Calculations on an In atom (bonded to 6 O; to 5 O without the defect; 2.64 Å from the defect) at interstitial H (charge +1; as a hydroxyl; nearest metals Zn at 2.5 Å, Ga at 2.6 Å, In at 2.6 Å, In at 2.7 Å and In at 2.7 Å) in amorphous In-Ga-Zn oxide (In:Ga:Zn = 2:3:1) with DFT-r2SCAN (remark: not checked against measurements; a learned potential made the glass; without the cell's charged background, about 0.2 eV higher per unit of positive charge; with the core hole its sign may differ) yield an initial-state In 1s binding-energy shift (relative to its element's mean in the defect-free film) of -0.01 eV and an initial-state In 1s binding-energy shift (relative to the same atom without the defect) of 0.28 eV.
With r2SCAN+rVV10, we obtain for the band of the Si-N stretch of NH bonded to Hf and Si (mixed with the motion of the slab's own bonds; twist of NH2 bonded to Hf and Si; 2 modes per cell) at the reacting site before the step N-Hf(NH2)(NMe2)2* + NH3 → N-Hf(NH2)2(NMe2)* + HNMe2 (earlier: Hf(NMe2)4 binds at N-H and loses NMe2 as HNMe2, then NH3 replaces the grafted group's NMe2 with NH2, releasing HNMe2) on NH₂/NH-terminated β-Si₃N₄(0001) (6.0 NH₂ nm⁻², 6.0 NH nm⁻²) (1.5 nm² per periodic cell) (remark: such values missed their lab check in r2SCAN+rVV10) a harmonic wavenumber (intensity-weighted mean) of 889 cm-1.
Calculations on an O atom (bonded to H and C, and to Hf of the surface; donating an H bond to O) of intact adsorbed iPrOH on fluorinated monoclinic HfO2(001), with 7.6 bridging F per nm² (coverage 0.95 per nm²) with PBEsol ΔSCF on r2SCAN+rVV10 geometries (remark: its lab check passed, but had no case like this; one of several forms of this termination; the surface is metastable, as it has a lower form) yield a core-level O 1s binding energy (from the vacuum level of the adsorbate-free surface, calibrated to one measured line) of 538.86 eV and a core-level O 1s binding-energy shift (relative to the substrate's own line) of 2.34 eV.
With PBEsol on HSE06 geometries, we obtain for Ag at the Zn position adjacent to N at the O position in wurtzite zinc monoxide (P6₃mc, No. 186) (charge 0, spin 1, about C1 symmetry, nucleus: Zn with 3 O at 1.95 Å and 1 N at 2.08 Å, 2.08 Å from the atom with the most spin) (remark: the ground state is unsure; the isotropic part lacks core polarization) an isotropic ⁶⁷Zn hyperfine coupling a of -2.44 MHz and an axial ⁶⁷Zn hyperfine coupling b (A∥ = a + 2b) of 3.76 MHz.